Computed values

Calculations on a shorted capacitor of polar (Pca21) Hf0.5Zr0.5O2 (001) between Mo(110) electrodes (8 cation planes thick, ordered alloy, bcc Mo strained to fit the film, abrupt single-domain model, polarization counted from cubic fluorite, polarized from bottom to top, with one added H atom between cation planes 6 and 7 from the bottom, one per 79 Å², neutral cell) with r2SCAN+rVV10 (remark: not checked against measurements) yield a defect-induced change in total Bader electron population of the bottom electrode's host atoms of 0.04, a number of electrons donated by the defect to the top electrode's own atoms (Bader analysis) of 0.22 and a Bader charge of the added H of 0.60 e.

Calculations on the short-circuited HfN(111)/Pca2_1-Hf0.5Zr0.5O2(001)/HfN(111) heterostructure with each electrode terminated by its Hf plane (8 cation planes thick, ordered alloy, rock-salt HfN strained to fit the film, abrupt single-domain model, polarization counted from cubic fluorite, polarized from bottom to top, with one O moved from the film's outermost layer into the electrode at the top interface, one per 79 Å², neutral cell) with r2SCAN+rVV10 (remark: not checked against measurements; the electrode is strained by up to 5.3%; the film became distorted at an interface) yield a defect-induced change in total Bader electron population of the bottom electrode's host atoms of -0.22, a number of electrons donated by the defect to the top electrode's own atoms (Bader analysis) of -1.10, a QTAIM charge of the moved O of -1.21 e and a depth of the moved O inside the electrode, from its first metal plane of 2.09 Å.